Calculated properties

Formula, Space group, System, Theory, Remark, Result
rhombohedral bismuth triselenide, R-3m, "Br_Se, Wyckoff 6c, CN = 3 (Bi), d_avg = 2.85 Å", DD-RSH-CAM, -, "nearest-neighbour Br–Bi distance, charge state +1 3.04 Å; off-center distance of the Br dopant, charge state +1 0.04 Å"
bixbyite indium sesquioxide, -, "P_O, q = +3, off-site relaxation to a geometry resembling P_i + neighboring vacancy", GGA-PBEsol, -, d(P–In) for the 3rd closest In neighboring P or its starting site 3.47 Å; P–In bond-stretching force constant (3rd closest In atom among the neighbours of P and of its original site) 0.4 eV/Å²; distance r(P–In) to the 4th nearest In (counting atoms neighbouring P or its site before relaxation) 3.80 Å; P–In bond-stretching force constant (4th closest In atom among the neighbours of P and of its original site) 0.3 eV/Å²
gallium(III) nitride, -, "P_N–Mg_Ga, ground-state configuration in each charge state", r²SCAN, not checked against measurements, "lowest principal elastic dipole moment at charge 0 (positive sign: defect expands the lattice) 12.0 eV; second-largest principal component of the elastic dipole tensor for charge state 0 (positive if the defect expands the lattice) 23.8 eV; P1 in the 0 charge state (elastic dipole principal values ordered P1 ≥ P2 ≥ P3, positive for dilatation of the crystal) 23.8 eV"
alpha-quartz germanium oxide, P3_121, "H_i–N_O, q = 0, point group C1", RPBE at r²SCAN's lattice, -, H···O distance from the defect H atom to the nearest acceptor it points toward 2.219 Å; length of the defect's N-H bond 1.028 Å
otherwise clean AlN(10-10), -, "reaction NH3(g) + C2H5* → NH2* + C2H6(g) (exchange with a surface group; the molecule's H atom bonds to the surface group's C atom, and the rest of the molecule stays on the surface) at a surface Al atom, a neighbouring N bears H, 1.23 nm² cell", r²SCAN+rVV10, -, "change in outward electric dipole moment per cell on forming the activated complex from the unreacted surface 0.37 e Å; Δμz per cell (z outward, surface after the step minus surface before, any gaseous product removed) 0.25 e Å"
an extra Au atom in amorphous HfSiO4, -, Fermi level at mid-gap, r²SCAN+rVV10 on r²SCAN geometries, not checked against measurements; a learned potential made the glass, energetically favored charge state 1 e
second transition state in the aqueous oxidation of the Ge-Ge bond of GeH(OH)2-GeH3 (a cluster model of germanium) by H2O2 with HF, -, "3 further explicit waters, etchant at 1 mol/L, its parts already together, multistep oxidation; at this point: Ge-F forms", ωB97M-V/SMD//B3LYP-D4, -, Ge–Ge(leaving group) Wiberg bond index 0.91; intrinsic atomic orbital partial charge on the central germanium atom 1.00 e; IAO atomic charge on the departing Ge atom 0.25 e; WBI of the forming Ge–F bond 0.18
rhombohedral germanium monotelluride, -, "Pt_i, μi = μi(pure element) for every species", HSE, a lower state may be missing; a hybrid suits this metal reservoir poorly; not checked against measurements, formation energy with the Fermi level at midgap 0.35 eV; defect formation energy of the 0 charge state for EF at the valence band edge 0.35 eV
"H-passivated InN(0001), except at the reaction site", -, "reaction NH2* + H* → NH3(g) (recombinative desorption) at two neighbouring top atoms (In-NH2 and In-H), 3/4 ML H, 1.30 nm² supercell", transition-state theory on rev-vdW-DF2//r²SCAN+rVV10, r2SCAN+rVV10 missed its lab check on barriers; the surface rearranged as it relaxed, log10 of the rate constant in s⁻¹ at 400 °C 5.6; log10 of the rate constant in s⁻¹ at 550 °C 7.1; log10 of the rate constant in s⁻¹ at 700 °C 8.2
cleavage of CH4* into CH3* and H* on NiSi(111) with Ni/Si termination and 5.2 preadsorbed CH3 per nm², -, 1.16 nm² of surface per periodic cell, optB88-vdW//rev-vdW-DF2, the same calculation in rev-vdW-DF2 missed its lab check on clean surfaces' barriers, "forward activation barrier from the adsorbed reactant 1.76 eV; Ea,rev (from separately adsorbed products) 0.73 eV; saddle-point energy with respect to the gaseous reactant 1.53 eV; coverage-induced shift of the transition-state energy from its clean-surface value, both relative to the gas phase 0.40 eV"
hafnium orthosilicate, I4_1/amd, "V_O–B_Si, charge 0, Cs symmetry, local vibrational mode: the 2nd highest of 2", RPBE at r²SCAN's lattice, "its lab check passed, but had no case like this; may lie within the host's longitudinal optical band", mode frequency (harmonic) 1132 1/cm
β-silicon carbide, -, "Fe hopping between interstitial positions, path: the lowest for long-range travel, charge +2", r²SCAN, a change of spin could lower the barrier; not checked against measurements, "activation energy for migration under hydrostatic strain, volume change -1.5% 2.910 eV; activation energy for migration under hydrostatic strain, volume change +1.5% 2.565 eV; Em at -2% biaxial (001) in-plane strain, most favourable orientation 2.986 eV; Em at +2% biaxial (001) in-plane strain, most favourable orientation 2.388 eV; lowest migration barrier over all orientations with uniaxial stress along [110] giving -1% strain 2.724 eV; lowest migration barrier over all orientations with uniaxial stress along [110] giving +1% strain 2.559 eV"
trinickel silicide, Pm-3m, "I hopping between interstitial positions, lowest-energy state has I occupying a Si site with that Si displaced, partial pressures of HI and H2 both 1 bar, assuming dilute solution and no compound", r²SCAN + harmonic transition-state theory, "not checked against measurements; the lowest interstitial has a host atom off its site, which may take a high barrier to reach; the whole cell distorts with the interstitial, so it may depend much on the cell's size; the small cell strains the interstitial, raising its energy; the small cell strains the saddle, raising its energy; one saddle of the network is mostly a move of host atoms, with an assumed prefactor; a lower path may have been missed; reaching this path from the most stable site may cost more", log10 permeability in atoms/(m·s) at 100 °C -119.6; log10 permeability in atoms/(m·s) at 400 °C -58.8; log10 permeability in atoms/(m·s) at 800 °C -30.5
α-aluminium oxide, -, "Y_Al–C_O, charge -1, spin 1/2, about C1 symmetry, nucleus: Al with 5 O at 1.88 to 2.09 Å and 1 C at 1.96 Å, 1.96 Å from the atom with the most spin", HSE, the isotropic part lacks core polarization, isotropic ²⁷Al HFCC -21.5 MHz; ²⁷Al dipolar hyperfine coupling b (A∥ = a_iso + 2b) 2.28 MHz
aqueous [In(C2H3N3)2(OH)(H2O)3]²⁺ ion, -, "octahedral, singlet, ligand bound by 2 ring N, protonated at ring N ×2; ligand, in any protonation state: 1,2,4-triazole", B3LYP-D4/C-PCM with no outer waters, -, highest ν_harm 3806 1/cm
gaseous CoH(CO)2, -, name: dicarbonylhydridocobalt, B2GP-PLYP-D3(BJ)//ωB97X-D3(BJ), "not checked against measurements; this method's vertical and adiabatic electronic energies are in an impossible order, so at least one is poor", vertical EA 0.71 eV